Calculated properties

At the r2SCAN+rVV10 level, NiCl2 in P2_1/c shows a crystallographic density Dx of 3.593 g/cm3, an average distance from each atom to its closest neighbor of 2.186 Å, a cell parameter a of 5.302 Å, a b lattice parameter of 3.850 Å, a unit-cell edge length c of 5.947 Å and a β (conventional cell) of 99.34 degrees. As measured, NiCl2 (R-3m) has a density of 3.55 g/cm³. At the DFT (r2SCAN) level, Ni2GeS4 in Fd-3m (-3% biaxial strain in the (001) plane) shows a crystallographic density Dx of 4.541 g/cm3, an average distance from each atom to its closest neighbor of 2.294 Å, a shortest center-to-vertex distance in the S coordination polyhedron of 2.288 Å, a longest S bond length in the first coordination shell of 2.413 Å and a strain perpendicular to the (001) plane of 6.039 %. According to DFT (PBEsol), W3HfC2N2 in R-3m has a crystallographic density Dx of 15.36 g/cm3, an average distance from each atom to its closest neighbor of 2.152 Å, a cell parameter a of 3.119 Å and a mean distance d_avg of the 6 nearest atoms from the W site of 2.169 Å. According to DFT (r2SCAN), PtPd3Mo4 in Fmm2 has a crystallographic density Dx of 12.38 g/cm3, an average distance from each atom to its closest neighbor of 2.723 Å, a cell parameter a of 5.449 Å, a b lattice parameter of 8.930 Å, a unit-cell edge length c of 9.905 Å and a mean distance d_avg of the 12 nearest atoms from the Mo site of 2.773 Å. According to DFT (PBEsol), Fe3BaO4 in Cmmm has a crystallographic density Dx of 5.241 g/cm3, an average distance from each atom to its closest neighbor of 2.000 Å, a cell parameter a of 5.392 Å, a b lattice parameter of 10.82 Å, a unit-cell edge length c of 4.008 Å and a mean distance d_avg of the 4 nearest atoms from the Fe site of 1.900 Å. According to DFT (r2SCAN), Ti3ScSi2 in Fmm2 has a crystallographic density Dx of 4.109 g/cm3, an average distance from each atom to its closest neighbor of 2.619 Å, a cell parameter a of 5.003 Å, a b lattice parameter of 9.037 Å, a unit-cell edge length c of 8.749 Å and a mean distance d_avg of the 15 nearest atoms from the Sc site of 3.051 Å. At the DFT (r2SCAN) level, Au3RbS2 in C2/m shows a crystallographic density Dx of 7.302 g/cm3, an average distance from each atom to its closest neighbor of 2.487 Å, a cell parameter a of 19.95 Å, a b lattice parameter of 4.425 Å, a unit-cell edge length c of 8.347 Å and a β (conventional cell) of 113.9 degrees. According to DFT (r2SCAN), In4AlN2As3 in Cm has a crystallographic density Dx of 5.612 g/cm3, an average distance from each atom to its closest neighbor of 2.287 Å, a cell parameter a of 6.695 Å, a b lattice parameter of 4.001 Å, a unit-cell edge length c of 16.48 Å and a β (conventional cell) of 97.71 degrees.